r2SCAN meta-GGA run on CdHgZnSe3 (space group Cm) finished: density = 6.331 g/cm³, average nearest-neighbor distance = 2.524 Å, lattice parameter a = 14.05 Å, length of lattice vector b = 4.219 Å, c-axis lattice parameter = 6.024 Å, angle β between the conventional lattice vectors a and c = 115.3 deg
DFT (PBEsol) run on ordered LaGa0.5Al0.5O3 (space group P4/mbm) finished: density = 6.968 g/cm³, average nearest-neighbor distance = 2.027 Å, lattice parameter a = 5.388 Å, c-axis lattice parameter = 7.726 Å
DFT (PBE) run on AgI (space group Pm-3m) finished: density = 6.817 g/cm³, average nearest-neighbor distance = 3.336 Å, lattice parameter a = 3.853 Å, mean bond length between the Ag site and its 8 nearest neighbours = 3.336 Å; vs lab value: AgI (iodyrite, P63mc): density 5.68 g/cm³
DFT (PBE) run on Mn2PAs (space group P-6m2) finished: density = 6.221 g/cm³, average nearest-neighbor distance = 2.409 Å, lattice parameter a = 3.461 Å, c-axis lattice parameter = 5.554 Å, mean bond length between the Mn site and its 8 nearest neighbours = 2.520 Å
DFT (PBEsol) run on ordered Hf0.25Ti0.75N (space group Pm-3m) finished: density = 7.869 g/cm³, average nearest-neighbor distance = 2.153 Å, lattice parameter a = 4.305 Å, mean bond length between the Ti site and its 6 nearest neighbours = 2.153 Å
DFT (PBEsol) run on ordered TaGe0.5Sn0.5 (space group P3m1) finished: density = 10.46 g/cm³, average nearest-neighbor distance = 2.677 Å, lattice parameter a = 4.274 Å, c-axis lattice parameter = 5.553 Å, mean bond length between the Ta site and its 4 nearest neighbours = 2.761 Å
DFT-LDA run on Pb5Ge2Si5 (space group P3m1) finished: density = 7.043 g/cm³, average nearest-neighbor distance = 2.578 Å, lattice parameter a = 3.822 Å, c-axis lattice parameter = 24.63 Å, mean bond length between the Pb site and its 4 nearest neighbours = 3.067 Å
DFT (PBE) run on Na2AuInP2 (space group P-4m2) finished: density = 5.367 g/cm³, average nearest-neighbor distance = 2.792 Å, lattice parameter a = 4.253 Å, c-axis lattice parameter = 7.180 Å, mean bond length between the Au site and its 12 nearest neighbours = 3.011 Å
DFT (PBEsol) run on CdHgZnS3 (space group P3m1) finished: density = 5.686 g/cm³, average nearest-neighbor distance = 2.425 Å, lattice parameter a = 4.015 Å, c-axis lattice parameter = 9.924 Å, mean bond length between the S site and its 4 nearest neighbours = 2.469 Å
DFT (PBE) run on GeC (space group Cm) finished: density = 4.836 g/cm³, average nearest-neighbor distance = 1.806 Å, lattice parameter a = 12.98 Å, length of lattice vector b = 2.850 Å, c-axis lattice parameter = 4.834 Å, angle β between the conventional lattice vectors a and c = 102.7 deg
DFT (PBEsol) run on In2SnO5 (space group Pnma) finished: density = 6.295 g/cm³, average nearest-neighbor distance = 2.023 Å, lattice parameter a = 8.728 Å, length of lattice vector b = 7.161 Å, c-axis lattice parameter = 7.232 Å, average In-site bond length (first coordination sphere) = 2.153 Å
DFT-LDA run on HfTiO4 (space group Cmmm) finished: density = 7.242 g/cm³, average nearest-neighbor distance = 1.966 Å, lattice parameter a = 6.567 Å, length of lattice vector b = 6.613 Å, c-axis lattice parameter = 3.066 Å, smallest separation between any titanium atom and another atom = 1.938 Å; vs lab value: HfTiO4 (Pbcn): density 7.21 g/cm³
DFT (PBEsol) run on A15 Ta3Au, +1.5% biaxial strain in the (001) plane finished: density = 17.33 g/cm³, average nearest-neighbor distance = 2.671 Å, min. Au–1NN distance = 2.887 Å, longest Au bond length in the first coordination shell = 2.934 Å, (001) out-of-plane strain = -0.785 %
rev-vdW-DF2 run on B1 SiC finished: density = 3.994 g/cm³, average nearest-neighbor distance = 2.028 Å, lattice parameter a = 4.055 Å, smallest separation between any silicon atom and another atom = 2.028 Å; vs lab value: SiC (hexagonal, P63mc): density 3.21 g/cm³ (293 K)
DFT (PBEsol) run on LaMn2Si2 (space group I4/mmm) finished: density = 6.147 g/cm³, average nearest-neighbor distance = 2.506 Å, lattice parameter a = 3.964 Å, c-axis lattice parameter = 10.49 Å, mean bond length between the La site and its 16 nearest neighbours = 3.199 Å; vs lab value: a = 4.114, c = 10.611 Å (ThCr2Si2 type, powder, X-ray diffraction)
DFT (PBE) run on AlLuO3 (space group P3m1) finished: density = 6.809 g/cm³, average nearest-neighbor distance = 1.931 Å, lattice parameter a = 3.255 Å, c-axis lattice parameter = 6.644 Å, mean bond length between the Al site and its 4 nearest neighbours = 1.871 Å; vs lab value: AlLuO3 (perovskite, Pnma): density 8.34 g/cm³ (single crystal)